Calculated properties

1. C22H15F2O6P (space group P1, No. 1): r²SCAN+D3(BJ) (remark: doubtful) electron effective mass m* 6.39 m_0
2. FeMn5Pt6 (space group C2/m, No. 12): HSE06 (remark: doubtful) heat of formation -0.60 eV atom⁻¹
3. La2S2HF (space group P-6m2, No. 187), on the lattice of La2Se2HF: PBEsol electron effective mass m* 0.50 m_0
4. SnAuCo (space group I4/mmm, No. 139): r²SCAN mean atomic volume 17.1 Å³/atom
5. Bi3SbSe2Te4 (space group Pm, No. 6), +2% biaxial strain in the (010) plane, other dimensions held: GFN1-xTB (tight binding) strain energy per atom 5.975 meV/atom, average in-plane stress (tensile positive) 1.417 GPa
6. LuCaRbF6 (space group P-6, No. 174): r²SCAN lowest Γ-point phonon frequency excluding acoustic modes (imaginary reported as negative) 69.17 1/cm
7. Ti5C4 (space group I4/m, No. 87): MACE-MPA-0 (machine-learned potential) lowest Γ-point phonon frequency excluding acoustic modes (imaginary reported as negative) 208.3 1/cm
8. LaCuSb2O7Cl (space group P4/mmm), at 12 GPa: PBEsol mean atomic volume 13.7 Å³/atom
9. BiSnPd2In (space group C2/m, No. 12): PBEsol bulk modulus B0 90 GPa
10. Hf2TaSSe5 (space group Cm, No. 8): rev-vdW-DF2 mean atomic volume 23.2 Å³/atom
11. TiZrAg2Y2S8 (space group C2/m, No. 12): HSE06 a 13.15 Å, b-axis lattice constant 7.866 Å, unit-cell parameter c 7.460 Å, calculated density 4.090 g cm⁻³, average nearest-neighbor distance 2.517 Å, lattice angle β of the conventional cell 123.9 deg
12. Cu3Au (space group Pmm2, No. 25): PBEsol calculated VBM–CBM gap 0.00 eV [measured: Cu3Au (phase not stated): band gap = 0 eV (metallic, no gap)]
13. Ni4Ge (space group P-1, No. 2): r²SCAN calculated VBM–CBM gap 0.00 eV
14. GaRbP (space group C2/m, No. 12): r²SCAN heat of formation -0.50 eV atom⁻¹
15. SbBN2 (space group P21/m): SOGGA (remark: doubtful: it includes the strain energy of another functional's geometry) heat of formation 0.42 eV atom⁻¹
16. Ti5Sb (space group Cmmm, No. 65): optB88-vdW electronic DOS in a window of about ±0.2 eV centered on the Fermi energy 1.198 states/eV per atom